Computed values

| compound | space group | functional | hole mass (harmonic mean over directions) [m_e] |
|---|---|---|---|
| VSbO5 | Amm2 | DFT-LDA | 2.461 |